Computed values

Pt(001)/rock salt-type MgO(110) interface / r2SCAN+rVV10 (remark: this method failed a lab check: a work of adhesion's change between two substrates) / work of separation 2.05 J m-2 / work of adhesion (capped at twice the metal surface energy) 2.05 J m-2 / Young contact angle θY 100 deg [measured: Pt on MgO: work of adhesion 1.51 J/m² ((100) face, solid metal particles, ultrahigh vacuum, GISAXS particle shape)]
CoAl(110)/Ti-terminated 211 MAX-type Ti₂AlC(0001) interface / r2SCAN+rVV10 / work of separation 4.74 J m-2 / work of adhesion (capped at twice the metal surface energy) 4.74 J m-2 / Young contact angle θY 39.4 deg / interfacial distance 2.28 Å